Calculated properties

transition-state theory on RPBE//r²SCAN+rVV10 run on Cl-terminated Si(001)-(2×1) with rebonded SB steps, reaction GeH2(g) + Cl* → GeH2Cl* (insertion in a surface bond) at a surface Si atom that is rebonded to a step, 4.73 nm² surface cell (remark: not checked against measurements) finished: log10 of the surface reaction rate constant in s⁻¹, starting from the adsorbed state, at 800 °C = 8.4, log10 of the surface reaction rate constant in s⁻¹, starting from the adsorbed state, at 1000 °C = 9.2